DFT results

| Compound | Space group | Functional | Average hole effective mass [m₀] |
|---|---|---|---|
| pyrochlore scandium pyrogermanate | - | r2SCAN, averaged at 300 K, over all directions | 2.32 |
| InMg2AgS4 | Cm | r2SCAN+rVV10, averaged at 300 K | 1.10 |